Calculated properties

At the transition-state theory on HSE06-D3(BJ)//r2SCAN+rVV10 level, the reaction O-H* + HfCp2Cl2 → O-Hf(C5H5)Cl2* + CpH (HfCp2Cl2 = dichlorobis(cyclopentadienyl)hafnium) on monoclinic ZrO2(-111), hydroxylated (4.5 bridging OH per nm²) (1.33 nm² supercell, gas pressure 10 Pa) (remark: r2SCAN+rVV10 missed its lab check on sticking probabilities; a higher saddle may lie on the way; a lower path may exist; other bonds change too; with estimated vibrations) shows a base-10 logarithm of the reverse rate coefficient in s⁻¹ at 250 °C of 8.8 and a log10 of the reaction probability at 250 °C of 0.0. According to transition-state theory on optB88-vdW//r2SCAN+rVV10, the reaction C3H9Si* + H2 → C3H10Si + H* at a full inhibitor layer of chlorotrimethylsilane (bound by SiMe3Cl → SiC3H9* + Cl*; 2.2 per nm²) on clean TiN(100) surface (1.78 nm² supercell, gas pressure 10 Pa) (remark: r2SCAN+rVV10 missed its lab check on layers' densities and losses) has a base-10 logarithm of the reverse rate coefficient in s⁻¹ at 250 °C of 4.3, an activation energy from the local Arrhenius slope for gaseous product desorption at 250 °C of 0.89 eV, a log10 of the desorption rate constant of the gaseous product in s⁻¹ at 250 °C of 8.6 and a log10 of the reaction probability at 250 °C of -9.5. At the transition-state theory on rev-vdW-DF2//r2SCAN+rVV10 level, the reaction [C4H9S]* + MoCl5 → Cl* + [C4H9S]MoCl4* at a full inhibitor layer of butanethiol (bound by BuSH → C4H9S* + ½ H2; 5.9 per nm²), less one molecule per cell, on clean Mo(110) surface (1.54 nm² supercell, gas pressure 10 Pa) (remark: not checked against measurements; from a constrained structure, not a true saddle; other bonds change too; the top may be a constrained point on the way into the layer; with estimated vibrations) shows a base-10 logarithm of the reverse rate coefficient in s⁻¹ at 400 °C of -10.5. At the transition-state theory on rev-vdW-DF2//r2SCAN+rVV10 level, the reaction Hf(NMe2)4 → C8H23HfN4* + H* (by C-H scission; Hf(NMe2)4 = tetrakis(dimethylamido)hafnium) at a full inhibitor layer of butanethiol (bound by BuSH → C4H9S* + ½ H2; 5.6 per nm²), less one molecule per cell, on clean Cu(110) surface (1.08 nm² supercell, gas pressure 10 Pa) (remark: not checked against measurements; a product has no bond to the surface, and might desorb; the inhibitors move aside, over an unknown barrier; with estimated vibrations) shows a base-10 logarithm of the reverse rate coefficient in s⁻¹ at 250 °C of 9.6. According to transition-state theory on optB88-vdW//r2SCAN+rVV10, the reaction Hf(NMe2)4 → C8H23HfN4* + H* (by C-H scission; Hf(NMe2)4 = tetrakis(dimethylamido)hafnium) at a full inhibitor layer of methanesulfonic acid (bound by MeSO3H → CH3SO3* + ½ H2; 6.1 per nm²) on clean W(110) surface (1.48 nm² supercell, gas pressure 10 Pa) (remark: not checked against measurements; a product has no bond to the surface, and might desorb; an inhibitor lifts off the surface, over an unknown barrier; an unconfirmed saddle; includes a rearrangement of the surface; the inhibitors move aside, over an unknown barrier; with estimated vibrations) has a base-10 logarithm of the reverse rate coefficient in s⁻¹ at 250 °C of 3.7. According to transition-state theory on ωB97M-V//r2SCAN+rVV10, the reaction N-H* + SiMe2(NMe2)2 → N-SiMe2(NMe2)* + HNMe2 (SiMe2(NMe2)2 = bis(dimethylamino)dimethylsilane) on AlN(0001) with 3/4 ML NH2 and 1/4 ML NH3 on the top-layer Al atoms (1.00 nm² supercell, gas pressure 10 Pa) (remark: r2SCAN+rVV10 missed its lab check on sticking probabilities; includes a surface proton's move; the polar slab has an unscreened field) has a base-10 logarithm of the reverse rate coefficient in s⁻¹ at 250 °C of -6.0. According to transition-state theory on optB88-vdW//r2SCAN+rVV10, the reaction Ru(chd)(CO)3 → Ru(chd)(CO)2* + CO* (Ru(chd)(CO)3 = tricarbonyl(1,3-cyclohexadiene)ruthenium) at a full inhibitor layer of aniline (bound by aniline → C6H6N* + ½ H2; 1.9 per nm²) on clean Ru(0001) surface (1.57 nm² supercell, gas pressure 10 Pa) (remark: not checked against measurements; from a constrained structure, not a true saddle; with estimated vibrations) has a base-10 logarithm of the reverse rate coefficient in s⁻¹ at 250 °C of 7.8 and a log10 of the reaction probability at 250 °C of 0.0. At the transition-state theory on HSE06-D3(BJ)//r2SCAN+rVV10 level, the reaction acetone → acetone* (bound by its C and its O) on a-Al2O3 with a surface OH coverage of 7.2 per nm² (1.11 nm² supercell, gas pressure 10 Pa) (remark: r2SCAN+rVV10 missed its lab check on sticking probabilities; a lower path may exist; one patch of a glass that a learned potential made; the slab has a lower form) shows a base-10 logarithm of the reverse rate coefficient in s⁻¹ at 250 °C of 5.7.